Simulation summary

Within DFT-PBEsol, Ti3Ni3CdSi2 (Amm2) (remark: doubtful: the cell and its end members may not have kept one structure) is found to have a mixing enthalpy with respect to P-62m TiNiCd and P-62m TiNiSi of 7.106 meV atom⁻¹.